We ran r2SCAN+rVV10 on SiMeCl3 adsorbed on amorphous Al2O3 with 7.2 OH per nm² (adsorbed without dissociation, 0.90/nm²) (remark: one small patch, and a learned potential made the glass; the surface is metastable, as it has a lower form; at best metastable, as a reacted form is lower in r2SCAN+rVV10; a bond of the surface opens) and found that its d_min(Si_ads-O_surf) is 1.73 Å, its shortest O-H···Cl hydrogen bond length, from surface H to acceptor Cl is 2.38 Å, its largest change in Si-Cl bond length on adsorption is 0.323 Å, its largest change in Si-C bond length on adsorption is 0.015 Å and its largest change in C-H bond length on adsorption is -0.004 Å.
We ran r2SCAN+rVV10 on SiF3 adsorbed on α-cristobalite SiO2(101) with 4.9 single silanols per nm² (coverage 0.61 per nm², intact) (remark: at best metastable, as a reacted form is lower in r2SCAN+rVV10) and found that its d_min(Si_ads-O_surf) is 2.31 Å, its shortest O-H···F hydrogen bond length, from surface H to acceptor F is 1.81 Å and its largest change in Si-F bond length on adsorption is 0.048 Å.
When SiH2Cl2 on GaN(0001) with the top Ga atoms 75% OH- and 25% H2O-covered (adsorbed without dissociation, 0.95/nm²) is calculated with r2SCAN+rVV10 (remark: the slab has an unscreened polarization field; the surface is metastable, as it has a lower form; at best metastable, as a reacted form is lower in r2SCAN+rVV10; a bond of the surface opens), the d_min(Si_ads-O_surf) is 1.84 Å, the shortest O-H···Cl hydrogen bond length, from surface H to acceptor Cl is 2.17 Å, the largest change in Si-Cl bond length on adsorption is 0.252 Å and the largest change in Si-H bond length on adsorption is 0.043 Å.
When Si2Cl6 adsorbed on hydroxylated wurtzite ZnO(10-10), with 3.0 terminal OH, 3.0 bridging OH and 3.0 H2O per nm² (coverage 0.75 per nm², intact) is calculated with r2SCAN+rVV10 (remark: at best metastable, as a reacted form is lower in r2SCAN+rVV10; a bond of the surface opens), the d_min(Si_ads-O_surf) is 1.66 Å, the shortest O-H···Cl hydrogen bond length, from surface H to acceptor Cl is 2.30 Å, the largest change in Si-Cl bond length on adsorption is 0.228 Å and the largest change in d(Si–Si) from the free to the adsorbed molecule is 0.049 Å.